{"formula": "monoclinic HfO2(-111) with a hydroxylated surface of 2.3 μ1-OH and 2.3 bridging OH per nm², onto which 6.1 HF per nm² were added", "case": "recoil ejection of H2O from the surface, 0 K, 1.31 nm² cell, one trajectory, 0.8847 eV kick of H2O as one unit along the outward surface normal, not covalently bound, O outermost", "xc": "r2SCAN molecular dynamics", "remark": "may be off, as the trajectory didn't conserve energy well", "attractive force drawing H2O back to the surface after 17.8 fs [eV/Å]": 0.50, "attractive force drawing H2O back to the surface after 37.3 fs [eV/Å]": 0.41, "attractive force drawing H2O back to the surface after 61.3 fs [eV/Å]": 0.27, "attractive force drawing H2O back to the surface after 91.3 fs [eV/Å]": 0.12}
{"formula": "α-cristobalite SiO2(101) (4.9 single Si–OH per nm²) modified with HCl at 1.2 nm⁻²", "case": "recoil ejection of H2O from the surface, 7.274 eV center-of-mass recoil of H2O along the outward normal, with its O atom 1.40 Å below the highest atom and 1 O-Si bond to the substrate, cell area 1.63 nm², T = 0 K, one trajectory", "xc": "r2SCAN molecular dynamics", "remark": "may be off, as the trajectory didn't conserve energy well", "attractive force drawing H2O back to the surface after 98.76 fs [eV/Å]": 0.07, "attractive force drawing H2O back to the surface after 121.21 fs [eV/Å]": 0.04}